{"formula": "a-InGaZnO4 (low density, 5.53 g/cc)", "case": "In atom (bonded to 5 O at 2.11 to 2.18 Å), defect-free quenched configuration #8", "xc": "r2SCAN with semicore states", "remark": "such values missed their lab check, which had only other elements; a learned potential made the glass", "QCC C_Q for In-115 [MHz]": 269}